Calculated properties

Within a learned potential, on a structure that the potential relaxed and DFT didn't, Hf4VC4N (space group C2/m) is found to have a mean atomic volume of the structure optimised with a machine-learned potential and not with DFT of 11.64 Å³/atom, a MLFF formation energy E_form of the MLFF-optimised structure without DFT re-optimisation of -1.113 eV atom⁻¹ and an energy relative to competing phases from a machine-learning potential, on a geometry optimized with the potential but not with DFT of 87 meV atom⁻¹.

Within DFT-r2SCAN, the (001) surface of LaYI2Cl4 (space group C2) is found to have a surface energy of 0.0 J/m2.

Within r²SCAN+rVV10, KSe2 (space group I4/mcm) (remark: the magnetic order is undecided) is found to have a maximum local moment m_max of 0.05 μ_B, a magnetic polarization J of 0.03 T, an absolute DOS spin polarization at E_F of 72 % and a magnetic energy difference ΔE = E_other − E_FM (lowest-energy other order) of 4 meV per magnetic atom.

Within DFT-r2SCAN, a (021)-oriented surface of ReRu2Ir (space group Cmcm) is found to have a WF of 4.5 eV.